Simulation summary

Crystal & Space group & Functional & Remark & Result \\
\hline
Ta$_{2}$CuAl & I4/mmm, no. 139 & PBEsol & - & elastic constant C13 145.5 GPa; elastic constant C33 220.2 GPa; elastic constant C44 133.1 GPa; Drude plasma energy (mean over directions) 5.379 eV; Drude plasma energy (in the basal plane) 6.218 eV; Drude plasma energy (along c) 3.081 eV \\
Ti2ZnGa & P4/mmm & HSEsol & - & elastic constant C13 113.8 GPa; elastic constant C33 168.0 GPa; elastic constant C44 119.3 GPa; Poisson's ratio (Hill average) 0.316; longitudinal speed of sound in a polycrystal 5.670 km/s; transverse speed of sound in a polycrystal 2.942 km/s \\
Fe$_{3}$Al$_{2}$Ge & P-3m1, no. 164 & PBEsol & - & elastic constant C13 106.1 GPa; elastic constant C33 395.7 GPa; elastic constant C44 105.1 GPa; largest spin moment on one atom 0.402 μB; Poisson's ratio (Hill average) 0.257; longitudinal speed of sound in a polycrystal 7.120 km/s \\
TiAu$_{2}$Sn & P4/mmm, no. 123 & PBEsol & - & elastic constant C13 118.5 GPa; elastic constant C33 185.8 GPa; elastic constant C44 49.23 GPa; Drude plasma energy (mean over directions) 4.278 eV; Drude plasma energy (in the basal plane) 4.044 eV; Drude plasma energy (along c) 4.712 eV \\
NaIn3P2S2 & P-4m2 & PBEsol & - & elastic constant C13 36.15 GPa; elastic constant C33 64.94 GPa; elastic constant C44 12.68 GPa; Poisson's ratio (Hill average) 0.349; longitudinal speed of sound in a polycrystal 4.180 km/s; transverse speed of sound in a polycrystal 2.015 km/s \\
Be$_{2}$Nb & P6/mmm, no. 191 & HSE06 & - & elastic constant C13 125.0 GPa; elastic constant C33 310.6 GPa; elastic constant C44 192.2 GPa; Poisson's ratio (Hill average) 0.166; longitudinal speed of sound in a polycrystal 8.241 km/s; transverse speed of sound in a polycrystal 5.215 km/s \\
CsKMg$_{2}$As$_{2}$ & P4mm, no. 99 & PBEsol & - & elastic constant C13 12.71 GPa; elastic constant C33 24.13 GPa; elastic constant C44 9.61 GPa; Poisson's ratio (Hill average) 0.223; longitudinal speed of sound in a polycrystal 3.433 km/s; transverse speed of sound in a polycrystal 2.050 km/s \\
K$_{6}$Au$_{4}$BrCl & I4/mmm, no. 139 & BEEF-vdW & - & elastic constant C13 7.42 GPa; elastic constant C33 32.62 GPa; elastic constant C44 6.19 GPa; Poisson's ratio (Hill average) 0.270; longitudinal speed of sound in a polycrystal 2.361 km/s; transverse speed of sound in a polycrystal 1.325 km/s \\
CoRhF$_{6}$ & R-3, no. 148 & PBEsol & - & elastic constant C13 38.78 GPa; elastic constant C33 105.0 GPa; elastic constant C44 57.00 GPa; largest spin moment on one atom 2.828 μB; Poisson's ratio (Hill average) 0.172; longitudinal speed of sound in a polycrystal 4.299 km/s \\
MgPbP$_{2}$ & I-42d, no. 122 & LDA & - & elastic constant C13 47.65 GPa; elastic constant C33 77.98 GPa; elastic constant C44 32.97 GPa; Poisson's ratio (Hill average) 0.322; longitudinal speed of sound in a polycrystal 4.279 km/s; transverse speed of sound in a polycrystal 2.195 km/s \\
CuAu2In & P4/mmm & r2SCAN & - & elastic constant C13 125.3 GPa; elastic constant C33 150.7 GPa; elastic constant C44 44.11 GPa; Poisson's ratio (Hill average) 0.412; longitudinal speed of sound in a polycrystal 3.381 km/s; transverse speed of sound in a polycrystal 1.306 km/s \\
Zr2S3Se & P-3m1 & rVV10 & - & elastic constant C13 10.98 GPa; elastic constant C33 42.41 GPa; elastic constant C44 9.89 GPa; Poisson's ratio (Hill average) 0.240 \\
PbPtWO$_{6}$ & P312, no. 149 & LDA & - & elastic constant C13 80.96 GPa; elastic constant C33 99.19 GPa; elastic constant C44 45.84 GPa; Poisson's ratio (Hill average) 0.333; longitudinal speed of sound in a polycrystal 4.221 km/s; transverse speed of sound in a polycrystal 2.111 km/s \\
MgZr$_{2}$Sn & I4/mmm, no. 139 & HSE06 & - & elastic constant C13 65.29 GPa; elastic constant C33 146.3 GPa; elastic constant C44 84.34 GPa; Poisson's ratio (Hill average) 0.252; longitudinal speed of sound in a polycrystal 5.177 km/s; transverse speed of sound in a polycrystal 2.982 km/s \\
VMnAl & I4mm, no. 107 & PBEsol & - & elastic constant C13 125.5 GPa; elastic constant C33 285.6 GPa; elastic constant C44 87.37 GPa; Poisson's ratio (Hill average) 0.279; longitudinal speed of sound in a polycrystal 7.377 km/s; transverse speed of sound in a polycrystal 4.082 km/s \\
AlSc$_{3}$GaN$_{5}$ & R3m, no. 160 & PBEsol & - & elastic constant C13 96.67 GPa; elastic constant C33 475.6 GPa; elastic constant C44 128.0 GPa; Poisson's ratio (Hill average) 0.233; longitudinal speed of sound in a polycrystal 9.201 km/s; transverse speed of sound in a polycrystal 5.428 km/s \\
V2ZnPd5 & I4/mmm & PBEsol & - & elastic constant C13 157.8 GPa; elastic constant C33 259.7 GPa; elastic constant C44 104.8 GPa; largest spin moment on one atom 1.896 μB; Poisson's ratio (Hill average) 0.316; longitudinal speed of sound in a polycrystal 5.379 km/s \\
KLuO2 & P63/mmc & PBEsol & - & elastic constant C13 34.59 GPa; elastic constant C33 166.8 GPa; elastic constant C44 35.30 GPa; Poisson's ratio (Hill average) 0.246; longitudinal speed of sound in a polycrystal 4.963 km/s; transverse speed of sound in a polycrystal 2.879 km/s \\
RuCoGa$_{2}$ & P4/mmm, no. 123 & PBEsol & - & elastic constant C13 158.7 GPa; elastic constant C33 329.8 GPa; elastic constant C44 123.9 GPa; Drude plasma energy (mean over directions) 5.243 eV; Drude plasma energy (in the basal plane) 5.331 eV; Drude plasma energy (along c) 5.063 eV \\
TaAl & P-6m2, no. 187 & PBEsol & - & elastic constant C13 79.65 GPa; elastic constant C33 329.6 GPa; elastic constant C44 104.6 GPa; Poisson's ratio (Hill average) 0.254; longitudinal speed of sound in a polycrystal 5.335 km/s; transverse speed of sound in a polycrystal 3.062 km/s \\
CsKH$_{2}$I$_{4}$ & I422, no. 97 & LDA & - & elastic constant C13 9.47 GPa; elastic constant C33 14.71 GPa; elastic constant C44 3.07 GPa; Poisson's ratio (Hill average) 0.361; longitudinal speed of sound in a polycrystal 2.188 km/s; transverse speed of sound in a polycrystal 1.021 km/s \\
Hf$_{2}$Sn$_{3}$S$_{10}$ & P-3m1, no. 164 & rVV10 & - & elastic constant C13 13.35 GPa; elastic constant C33 36.64 GPa; elastic constant C44 9.31 GPa; Poisson's ratio (Hill average) 0.252 \\
YAuSe2 & R-3m & PBEsol & - & elastic constant C13 50.31 GPa; elastic constant C33 173.3 GPa; elastic constant C44 1.39 GPa; Poisson's ratio (Hill average) 0.432 \\
LaRhNiZn & R3m & PBEsol & - & elastic constant C13 50.38 GPa; elastic constant C33 127.7 GPa; elastic constant C44 17.27 GPa; Drude plasma energy (mean over directions) 4.307 eV; Drude plasma energy (in the basal plane) 4.730 eV; Drude plasma energy (along c) 3.304 eV \\
strontium aluminum niobate & I4/m, no. 87 & BEEF-vdW & doubtful & elastic constant C13 106.3 GPa; elastic constant C33 275.9 GPa; elastic constant C44 119.0 GPa; Poisson's ratio (Hill average) 0.237; longitudinal speed of sound in a polycrystal 7.519 km/s; transverse speed of sound in a polycrystal 4.413 km/s \\
NaBiTe2 & R3m & PBEsol & - & elastic constant C13 17.62 GPa; elastic constant C33 52.13 GPa; elastic constant C44 8.67 GPa; Poisson's ratio (Hill average) 0.313; longitudinal speed of sound in a polycrystal 2.756 km/s; transverse speed of sound in a polycrystal 1.438 km/s \\
Ca2SbI & R-3m & r2SCAN & - & elastic constant C13 15.54 GPa; elastic constant C33 41.21 GPa; elastic constant C44 14.00 GPa; Poisson's ratio (Hill average) 0.257; longitudinal speed of sound in a polycrystal 3.537 km/s; transverse speed of sound in a polycrystal 2.024 km/s \\
MgWRu2 & P4/mmm & PBEsol & - & elastic constant C13 117.3 GPa; elastic constant C33 260.7 GPa; elastic constant C44 109.1 GPa; Drude plasma energy (mean over directions) 4.096 eV; Drude plasma energy (in the basal plane) 4.717 eV; Drude plasma energy (along c) 2.414 eV \\
ordered Mg$_{0.5}$Hg$_{0.5}$O & R-3m, no. 166 & PBEsol & - & elastic constant C13 57.43 GPa; elastic constant C33 412.2 GPa; elastic constant C44 5.17 GPa; Poisson's ratio (Hill average) 0.370 \\
LuGa$_{4}$N$_{5}$ & I4/m, no. 87 & PBEsol & - & elastic constant C13 132.8 GPa; elastic constant C33 285.4 GPa; elastic constant C44 125.4 GPa; Poisson's ratio (Hill average) 0.257; longitudinal speed of sound in a polycrystal 6.582 km/s; transverse speed of sound in a polycrystal 3.766 km/s \\
Mg$_{3}$Zn$_{4}$Te$_{7}$ & R3m, no. 160 & PBEsol & - & elastic constant C13 27.34 GPa; elastic constant C33 78.40 GPa; elastic constant C44 13.13 GPa; Poisson's ratio (Hill average) 0.328; longitudinal speed of sound in a polycrystal 3.679 km/s; transverse speed of sound in a polycrystal 1.862 km/s \\
Pb$_{2}$CdS$_{2}$Se & P-3m1, no. 164 & PBEsol & - & elastic constant C13 50.73 GPa; elastic constant C33 91.20 GPa; elastic constant C44 32.81 GPa; Poisson's ratio (Hill average) 0.330; longitudinal speed of sound in a polycrystal 3.582 km/s; transverse speed of sound in a polycrystal 1.806 km/s \\